Simulation summary

r2SCAN meta-GGA run on Mg replacing Si at the (131) twin boundary of C54-type TiSi2, 1.37 solute atoms per nm², axes named a < b < c (remark: not checked against measurements) finished: ΔE_seg, most stable site, referenced to the like site in bulk TiSi2 (negative for binding) = -0.70 eV